First-principles data

compound & space group & method & hole effective mass m$_h$* harmonically averaged over directions [m0] \\
\hline
Ti3Si5C8 & P-4 & rSCAN & 1.563 \\